Calculated properties

DFT (r2SCAN) gives orthorhombic LuCuAl₂ (space group Cmcm) an E_f of -0.48 eV atom⁻¹. DFT (r2SCAN) gives tetragonal LaNiP (space group I4₁md) an E_f of -1.27 eV atom⁻¹. r²SCAN+rVV10 gives tetragonal KLaTi₂O₆ (space group P4/mmm) an E_f of -3.42 eV atom⁻¹. hybrid DFT (HSE06) gives orthorhombic Cs₂CuTaS₄ (space group Fddd) an E_f of -1.26 eV atom⁻¹. r²SCAN+rVV10 gives monoclinic Ca₂BeN₂ (space group C2/m) an E_f of -1.15 eV atom⁻¹. DFT (r2SCAN) predicts that tetragonal YSc₂H₆ (space group I4/mmm) has an E_f of -0.75 eV atom⁻¹. DFT (r2SCAN) gives monoclinic MgZnHf₂N₄ (space group Pm) an E_f of -1.38 eV atom⁻¹. DFT (r2SCAN) gives BaCo2(PO4)2 (space group P-3) an E_f of -2.31 eV atom⁻¹. r²SCAN+U predicts that MnP4O11 (space group P-1) has an E_f of -2.35 eV atom⁻¹. DFT (r2SCAN) gives natisite-type Li₂VSiO₅ an E_f of -2.73 eV atom⁻¹. r²SCAN+rVV10 predicts that KNaLu2Te4 (space group R-3m) has an E_f of -1.53 eV atom⁻¹. DFT (PBE) gives orthorhombic BaIrIn₂ (space group Cmcm) an E_f of -0.38 eV atom⁻¹.